DFT-r2SCAN predicts that Ga₃SbAs₂ (#36) has a ΔEf of -0.34 eV per atom. r2SCAN+rVV10 predicts that HgIn₄Te₇ (#5) has a ΔEf of -0.39 eV per atom. DFT-r2SCAN predicts that Ti6C2N (P42/mnm) has a ΔEf of -0.99 eV per atom. DFT-r2SCAN predicts that NdBeSiBN₄ (#159) has a ΔEf of -1.42 eV per atom. r2SCAN+rVV10 gives BiVWO₇ (#2) a ΔEf of -2.19 eV per atom. r2SCAN+rVV10 gives Li₃MgBeAl₇Sb₄Te₈ (#1) a ΔEf of -0.58 eV per atom. DFT-r2SCAN predicts that Hg2AuAlS4 (I-42m) has a ΔEf of -0.46 eV per atom. DFT-r2SCAN predicts that Mo2PdB2 (Pmmn) has a ΔEf of -0.39 eV per atom. DFT-r2SCAN gives GdZr₆ReO₁₆ (#97) a ΔEf of -3.38 eV per atom. DFT-r2SCAN predicts that NdCuO3 (Pbcm) has a ΔEf of -2.21 eV per atom. DFT-r2SCAN predicts that LaMo2SbO9 (C2/c) has a ΔEf of -2.39 eV per atom. DFT-r2SCAN gives RbBaHfTaO₆ (#63) a ΔEf of -3.23 eV per atom. r2SCAN+U gives CaGd₁₅Ti₁₅SiO₄₈ (#1) a ΔEf of -3.52 eV per atom. DFT-r2SCAN gives FeRh₂Zn (#225) a ΔEf of -0.40 eV per atom. DFT-r2SCAN gives NdSc₄BiSb₄ (#87) a ΔEf of -1.09 eV per atom. r2SCAN+rVV10 predicts that CuAlSi₂As₄ (#111) has a ΔEf of -0.20 eV per atom. DFT-r2SCAN predicts that SbBO4 (I41/amd) has a ΔEf of -1.79 eV per atom. r2SCAN+rVV10 predicts that Pa2GeO6 (P21/m) has a ΔEf of -3.26 eV per atom. DFT-r2SCAN gives PuNi3-type PrNi₃ a ΔEf of -0.23 eV per atom. r2SCAN+rVV10 gives Tl5Bi3O (I4/mcm) a ΔEf of -0.13 eV per atom. r2SCAN+rVV10 gives Ac₂GaN₃ (#62) a ΔEf of -1.18 eV per atom. DFT-r2SCAN gives YZrCN (P4/mmm) a ΔEf of -1.38 eV per atom. DFT-r2SCAN predicts that ThCu₄Ag (#216) has a ΔEf of -0.17 eV per atom. HSEsol gives LiTcO₄ (lithium pertechnetate) (#216) a ΔEf of -1.63 eV per atom. r2SCAN+rVV10 predicts that NaNb8In (P4/nmm) has a ΔEf of -0.01 eV per atom. r2SCAN+rVV10 predicts that Ag2Ga2SeS3 (C2) has a ΔEf of -0.59 eV per atom. DFT-r2SCAN gives Li₂HgSiO₄ (#62) a ΔEf of -2.13 eV per atom. r2SCAN+U predicts that Si₂TeO₇ (#163) has a ΔEf of -2.27 eV per atom. DFT-r2SCAN gives Ta₂NbC₃ (#139) a ΔEf of -0.68 eV per atom. DFT-r2SCAN predicts that SrNdGaO₄ (#107) has a ΔEf of -2.96 eV per atom. DFT-r2SCAN gives BaSrCaH₄Br₂ (#129) a ΔEf of -1.26 eV per atom. r2SCAN+rVV10 gives Rb₂Zr₃Pd₉P₇ (#174) a ΔEf of -0.78 eV per atom.